| crystal | symmetry | method | result |
|---|---|---|---|
| Ni6BP2 | P-62m | r2SCAN | interband ε_2 at 3 eV 14; interband ε_2 at 5 eV 8.0 |
| BaCu2(PO4)2 | P-1 | HSE06 | calculated minimum direct band gap 3.97 eV |
| RbCo2Se3 | Cmcm | r2SCAN | Rb 4p orbital occupancy per atom 6.0; occupied Rb 4p band centre relative to E_F -11.33 eV; Co 3d orbital occupancy per atom 7.5; occupied Co 3d band centre relative to E_F -3.12 eV; Se 4p orbital occupancy per atom 4.7; occupied Se 4p band centre relative to E_F -3.18 eV |
| Cs3Sc2As3 | P21/m | r2SCAN+rVV10 | energy spacing of the two uppermost valence bands 0.33 eV |